Simulation summary

r2SCAN meta-GGA predicts that osmium monoboride in I4/mmm has a density of 13.80 g/cm3, an E_hull (compound itself excluded from the hull) of 747 meV per atom, an atomisation energy per atom of 6.67 eV per atom and a density of states at the Fermi energy of 0.57 per eV per atom. DFT (PBE) gives Ni2 Si2 Tm1 in I4/mmm an E_form of -0.85 eV per atom. r2SCAN meta-GGA predicts that CsAgTe in Pnma has an E_form of -0.76 eV per atom. r2SCAN meta-GGA gives K7 Ni1 Sr2 in C2/m a net magnetic moment μ of 0.00 μB/atom. HSE06 hybrid DFT predicts that Li2BaMg(PO4)2 in P-3 has an E_form of -2.74 eV per atom. r2SCAN+rVV10 predicts that Cl6 Cs1 K1 Sr2 in Pmc21 has a cell volume per atom of 32.8 Å^3/atom. rev-vdW-DF2 gives silicon tetrafluoride in I-43m a net magnetic moment μ of 0.00 μB/atom. HSE06 hybrid DFT gives Be2 F8 K1 Y1 in I-4m2 a computed Eg^dir of 10.12 eV, a density of 3.20 g/cm3 and an E_hull (compound itself excluded from the hull) of 61 meV per atom. r2SCAN+D4 predicts that N5S5Cl in C2/c has a density of 2.19 g/cm3 and an E_hull (compound itself excluded from the hull) of 514 meV per atom. PBEsol+DMFT at 600 K with a fixed double counting predicts that Fe2 H3 Y1 in R-3m (double counting: fixed, kelvin: 600) has a DMFT magnetic-ion character of the band-edge states (lesser of the two edge values, 0 if there is no gap or a broad band defines it) of 0.0 % and a site-averaged persistent magnetic moment μ_Fe in DMFT of 1.7 μB. r2SCAN meta-GGA gives LiLaAl in Imma a site magnetic moment (max.) of 0.07 μB, a magnetisation μ0M of 0.04 T, an abs(P(EF)) of 12 % and an energy by which FM order is favored over the best competing order of 8 meV per magnetic atom. r2SCAN meta-GGA predicts that BeSiO3 in Aem2 has a density of 2.70 g/cm3, an E_hull (compound itself excluded from the hull) of 26 meV per atom and an atomisation energy per atom of 6.39 eV per atom.